DFT results

1. AgGaP2Se4S2 (space group C2, No. 5): rVV10 electron effective mass m* 0.19 m₀
2. Pt5GaP (space group P4/mmm), -4.5% uniaxial strain along [110], other dimensions held: GGA-PBEsol D(E) averaged from about 0.2 eV below to about 0.2 eV above EF 0.181 states/eV per atom, elastic strain energy 47.15 meV atom⁻¹, uniaxial stress (+ tensile, − compressive) -24.50 GPa
3. Nb2RhNiCu2Al2 (space group P-4m2, No. 115): r²SCAN phonon-limited basal-plane resistivity at 300 K 68.43 μΩ·cm, 300 K lattice-scattering resistivity along c 66.25 μΩ·cm, e-ph coupling constant 0.541, electron mean free path at 300 K 3.264 nm
4. KHClI (space group Pm): r²SCAN mean atomic volume 37.1 Å3/atom
5. alpha-Ga4GeO8: r²SCAN calculated min. direct gap 3.079 eV
6. CsBeAs (space group P-6m2, No. 187): GGA-PBEsol harmonic average of the effective mass of holes over crystal directions 0.378 m₀, GH 28.12 GPa, Hill Young's modulus EH 68.23 GPa, relative total energy (C2/m phase taken as zero) 94.18 meV atom⁻¹, isotropic Poisson ratio (VRH) 0.213
7. Hf2RuRh (space group Fm-3m, No. 225): LDA mean atomic volume 16.3 Å3/atom
8. CsLi2AsBr6 (space group R-3, No. 148): PET-OMat-S (machine-learned potential) B0 11 GPa
9. Ga3In2As4Sb (space group Cm, No. 8): HSE06 calculated min. direct gap 0.613 eV
10. C49-titanium disilicide, +1% biaxial strain parallel to (100): GGA-PBEsol D(E) averaged from about 0.2 eV below to about 0.2 eV above EF 0.265 states/eV per atom, elastic strain energy 2.307 meV atom⁻¹, direction-averaged in-plane stress σip (positive for tension) 2.608 GPa
11. Ge3C (space group P63mc, No. 186): LDA heat of formation 0.57 eV/atom
12. ZrTaTi2 (space group Fm-3m, No. 225): SCAN heat of formation 0.13 eV/atom